Simulation summary

Formula  Case  Functional  Remark  Initial-state zinc 1s core-electron binding energy minus its mean value in the film without defects [eV]  Zn 1s binding energy shift in the initial-state approximation, relative to the same atom without the defect [eV]
amorphous indium gallium zinc oxide with an atomic ratio of In:Ga:Zn = 1:1:4  Zn atom (bonded to 5 O; 3.84 Å from the defect) at an O vacancy holding two H (charge +2; as one H on metal and a hydroxyl; the missing O was bonded to 2 Ga and 1 Zn; nearest metals Ga at 1.8 Å, Zn at 1.9 Å, Ga at 2.0 Å, Ga at 3.2 Å and Ga at 3.4 Å)  r²SCAN  not checked against measurements; a learned potential made the glass; without the cell's charged background, about 0.2 eV higher per unit of positive charge; with the core hole its sign may differ  -0.51  0.07
amorphous InGaZnO4 (cooled at 270 K/ps)  Zn atom (bonded to 4 O; 1.94 Å from the defect) at an O vacancy (charge +2; the missing O was bonded to 2 In and 2 Zn; nearest metals Zn at 1.6 Å, Zn at 1.9 Å, In at 2.5 Å, In at 2.6 Å and Ga at 3.0 Å)  r²SCAN  not checked against measurements; a learned potential made the glass; includes a lasting rearrangement of the glass; without the cell's charged background, about 0.2 eV higher per unit of positive charge; with the core hole its sign may differ  -0.51  -0.44
amorphous indium gallium zinc oxide with an atomic ratio of In:Ga:Zn = 1:3:2  Zn atom (bonded to 4 O; 3.61 Å from the defect) at interstitial H (charge -1; as H on metal; nearest metals Ga at 1.5 Å, Zn at 2.5 Å, In at 2.5 Å, Ga at 3.0 Å and Zn at 3.4 Å)  r²SCAN  not checked against measurements; a learned potential made the glass; usually not the lowest form at this charge; without the cell's charged background, about 0.2 eV higher per unit of positive charge; with the core hole its sign may differ  -0.13  -0.02
amorphous GaZnO_x (Ga/Zn = 1/1)  Zn atom (bonded to 3 O and 1 H; to 4 O without the defect; 1.75 Å from the defect) at an O vacancy holding one H (charge +1; as H on metal; the missing O was bonded to 2 Ga and 2 Zn; nearest metals Zn at 1.6 Å, Zn at 1.9 Å, Ga at 3.1 Å, Zn at 3.1 Å and Ga at 3.2 Å)  r²SCAN  not checked against measurements; a learned potential made the glass; includes a lasting rearrangement of the glass; without the cell's charged background, about 0.2 eV higher per unit of positive charge; with the core hole its sign may differ  0.64  0.26
amorphous In-Ga-Zn oxide (In:Ga:Zn = 2:2:1)  Zn atom (bonded to 4 O; 3.16 Å from the defect) at interstitial H (charge -1; as H on metal; nearest metals In at 1.8 Å, In at 2.0 Å, Ga at 2.8 Å, In at 3.1 Å and Zn at 3.2 Å)  r²SCAN  not checked against measurements; a learned potential made the glass; usually not the lowest form at this charge; without the cell's charged background, about 0.2 eV higher per unit of positive charge; with the core hole its sign may differ  0.23  -0.13
amorphous indium gallium zinc oxide with an atomic ratio of In:Ga:Zn = 2:1:1  Zn atom (bonded to 4 O; 3.73 Å from the defect) at interstitial H (charge +1; as a hydroxyl; nearest metals In at 2.6 Å, In at 2.8 Å, Ga at 2.8 Å, In at 2.9 Å and Ga at 3.1 Å)  r²SCAN  not checked against measurements; a learned potential made the glass; without the cell's charged background, about 0.2 eV higher per unit of positive charge; with the core hole its sign may differ  -0.09  0.17
amorphous indium gallium zinc oxide with an atomic ratio of In:Ga:Zn = 5:1:6  Zn atom (bonded to 4 O; 3.85 Å from the defect) at an O vacancy (charge 0; the missing O was bonded to 4 In; nearest metals In at 1.5 Å, In at 2.1 Å, In at 2.2 Å, In at 2.6 Å and Zn at 3.7 Å)  r²SCAN  not checked against measurements; a learned potential made the glass; with the core hole its sign may differ  0.06  -0.08
amorphous InZnO_x (In/Zn = 1/2)  Zn atom (bonded to 4 O; 2.18 Å from the defect) at an O vacancy (charge +2; the missing O was bonded to 3 In and 2 Zn; nearest metals Zn at 2.2 Å, In at 2.4 Å, In at 2.4 Å, Zn at 2.4 Å and In at 2.6 Å)  r²SCAN  not checked against measurements; a learned potential made the glass; without the cell's charged background, about 0.2 eV higher per unit of positive charge; with the core hole its sign may differ  0.05  0.22
amorphous indium gallium zinc oxide with an atomic ratio of In:Ga:Zn = 4:2:3  Zn atom (bonded to 4 O; 3.10 Å from the defect) at an O vacancy holding one H (charge +1; as H on metal; the missing O was bonded to 3 In; nearest metals In at 2.0 Å, In at 2.2 Å, In at 2.2 Å, Ga at 3.0 Å and Zn at 3.1 Å)  r²SCAN  not checked against measurements; a learned potential made the glass; without the cell's charged background, about 0.2 eV higher per unit of positive charge; with the core hole its sign may differ  -0.14  0.06
amorphous indium gallium zinc oxide with an atomic ratio of In:Ga:Zn = 1:1:2  Zn atom (bonded to 4 O; 3.13 Å from the defect) at an O vacancy (charge +2; the missing O was bonded to 1 In, 1 Ga and 2 Zn; nearest metals Zn at 1.7 Å, In at 2.3 Å, Ga at 2.5 Å, Zn at 3.1 Å and Zn at 3.3 Å)  r²SCAN  not checked against measurements; a learned potential made the glass; includes a lasting rearrangement of the glass; without the cell's charged background, about 0.2 eV higher per unit of positive charge; with the core hole its sign may differ  0.45  0.26
amorphous indium gallium zinc oxide with an atomic ratio of In:Ga:Zn = 1:3:6  Zn atom (bonded to 4 O; 3.78 Å from the defect) at interstitial H (charge +1; as a hydroxyl; nearest metals Ga at 2.4 Å, Zn at 2.4 Å, Zn at 2.6 Å, Ga at 3.2 Å and Zn at 3.4 Å)  r²SCAN  not checked against measurements; a learned potential made the glass; without the cell's charged background, about 0.2 eV higher per unit of positive charge; with the core hole its sign may differ  -0.02  0.15
amorphous GaZnO_x (Ga/Zn = 1/5)  Zn atom (bonded to 4 O; 3.33 Å from the defect) at an O vacancy holding two H (charge 0; as two H on metals; the missing O was bonded to 4 Zn; nearest metals Zn at 1.7 Å, Zn at 1.8 Å, Zn at 2.8 Å, Zn at 2.9 Å and Zn at 3.7 Å)  r²SCAN  not checked against measurements; a learned potential made the glass; with the core hole its sign may differ  -0.14  -0.38
amorphous indium gallium zinc oxide with an atomic ratio of In:Ga:Zn = 2:1:2  Zn atom (bonded to 4 O; 3.38 Å from the defect) at an O vacancy (charge 0; the missing O was bonded to 1 In, 1 Ga and 2 Zn; nearest metals Zn at 1.6 Å, Ga at 1.8 Å, Zn at 1.8 Å, In at 2.9 Å and Zn at 3.4 Å)  r²SCAN  not checked against measurements; a learned potential made the glass; with the core hole its sign may differ  -0.18  -0.12
amorphous Ga-Zn oxide (Ga:Zn = 1:2)  Zn atom (bonded to 4 O; 2.83 Å from the defect) at interstitial H (charge -1; as H on metal; nearest metals Ga at 1.6 Å, Zn at 1.8 Å, Zn at 2.8 Å, Ga at 2.9 Å and Ga at 2.9 Å)  r²SCAN  not checked against measurements; a learned potential made the glass; usually not the lowest form at this charge; without the cell's charged background, about 0.2 eV higher per unit of positive charge; with the core hole its sign may differ  0.04  -0.20
amorphous InZnO_x (In/Zn = 1/5)  Zn atom (bonded to 4 O; 2.92 Å from the defect) at interstitial H (charge -1; as a hydroxyl; nearest metals Zn at 2.4 Å, Zn at 2.4 Å, Zn at 2.6 Å, Zn at 2.8 Å and Zn at 2.9 Å)  r²SCAN  not checked against measurements; a learned potential made the glass; it may ionize in a larger cell; metals trap two of the electrons, and in HSE06 such forms are almost never as stable as charge +1; includes a lasting rearrangement of the glass; without the cell's charged background, about 0.2 eV higher per unit of positive charge; with the core hole its sign may differ  0.17  -0.12
amorphous indium gallium zinc oxide with an atomic ratio of In:Ga:Zn = 4:1:1  Zn atom (with a share of the trapped electrons; neighbours O at 1.94, 1.98 and 2.02 Å; nearest metal In at 2.80 Å; 2.51 Å from the defect) at interstitial H (charge -1; as a hydroxyl; nearest metals In at 2.3 Å, Zn at 2.4 Å, In at 2.5 Å, Zn at 2.5 Å and In at 2.7 Å)  r²SCAN  not checked against measurements; a learned potential made the glass; it may ionize in a larger cell; metals trap two of the electrons, and in HSE06 such forms are almost never as stable as charge +1; without the cell's charged background, about 0.2 eV higher per unit of positive charge; with the core hole its sign may differ  0.36  0.42